When ZrHfB$_{2}$ [R3m, no. 160] is calculated with DFT (r2SCAN), the magnetic moment is 0.0 μ_B/atom.
We ran a symmetry test for piezoelectricity on YLi$_{2}$IO$_{6}$ [R$\bar{3}$, no. 148] and found that its magnitude of the longitudinal piezoelectric coefficient d$_{33}$ along c is 0.0 pC/N, its max. k_t² is 0.0 %, its highest longitudinal piezoelectric charge constant is 0.0 pC/N, its maximum longitudinal piezoelectric stress coefficient is 0.00 C/m2, its highest e$_{31}$,f of a substrate-clamped film is 0.00 C/m2 and its highest longitudinal piezoelectric g constant is 0 mV m/N.